Simulation summary

Calculations on an O atom (in Cl2H2O2V; bonded to H and V; accepting an H bond from O; one of 2 alike) of the adsorbed product of the step O-VOCl2* + H2O → O-VCl2(OH)2* (earlier: VOCl3 binds at O-H and loses Cl as HCl) on silanol-terminated SiO₂ (α-cristobalite, (101) face) with 4.9 single ≡Si–OH sites per nm² (surface coverage 0.61 nm⁻²) with HSE06 ΔSCF on r2SCAN+rVV10 geometries (remark: its lab check passed, but had no case like this; the product may have lower forms) yield a core-level O 1s binding energy (from the vacuum level of the adsorbate-free surface, calibrated to one measured line) of 537.51 eV and a core-level O 1s binding-energy shift (relative to the substrate's own line) of -0.44 eV.
Calculations on an O atom (bonded to H and C, and to Ti of the surface; donating an H bond to F) of intact adsorbed EtOH on fluorine-passivated anatase TiO₂(101), 5.2 terminal + 5.2 bridging F per nm² (surface coverage 0.86 nm⁻²) with PBEsol ΔSCF on r2SCAN+rVV10 geometries (remark: its lab check passed, but had no case like this) yield a core-level O 1s binding energy (from the vacuum level of the adsorbate-free surface, calibrated to one measured line) of 539.52 eV and a core-level O 1s binding-energy shift (relative to the substrate's own line) of 2.26 eV.
Calculations on an O atom (bonded to H and C, and to Zn of the surface; donating an H bond to O) of intact adsorbed iPrOH on hydroxylated wurtzite ZnO(0001), with 5.6 bridging OH per nm² (coverage 0.92 per nm²) with PBEsol ΔSCF on r2SCAN+rVV10 geometries (remark: the slab has an unscreened polarization field; the slab's own field lowers the top's lines by roughly 0.2 eV against the substrate's; at best metastable, as a reacted form is lower; a bond of the surface opens) yield a core-level O 1s binding energy (from the vacuum level of the adsorbate-free surface, calibrated to one measured line) of 535.35 eV and a core-level O 1s binding-energy shift (relative to the substrate's own line) of 1.83 eV.
Calculations on an O atom (bonded to C, and to Si of the surface; one of 2 alike) of intact adsorbed CoCp(CO)2 on bare β-Si3N4(0001) (coverage 0.67 per nm²) with r2SCAN ΔSCF on r2SCAN+rVV10 geometries (remark: its lab check passed, but had no case like this; the surface is metastable, as it has a lower form) yield a core-level O 1s binding energy (from the vacuum level of the adsorbate-free surface, calibrated to one measured line) of 537.94 eV.